{"formula": "C_O in the TiN(001)/a-HfO2/TiN(001) stack", "case": "interface 1, a-HfO2 side, 8.3 Å from the electrode's surface plane, site bonded to 3 Hf, 8.6×10¹³ /cm²", "xc": "DFT-HSE06", "remark": "one site in one model", "defect charge state with E_F aligned to the electrode Fermi level [e]": -2, "Bader electrons gained by the electrode from the defect": -0.92, "d_min of the C atom (bond to Hf) [Å]": 2.090, "q_B(C), the net Bader charge [e]": -1.97}
{"formula": "La replacing Hf in the Mo(110)/m-HfO2(010)/Mo(110) MIM stack", "case": "5.4 angstrom from the electrode's outer atomic plane at interface no. 1, inside monoclinic HfO2, bonding partners 7 O, 9.4×10¹³ per square centimetre", "xc": "LAK", "remark": "one site in one model", "defect charge state with E_F aligned to the electrode Fermi level [e]": -1, "Bader electrons gained by the electrode from the defect": -0.29, "q_B(La), the net Bader charge [e]": 2.16}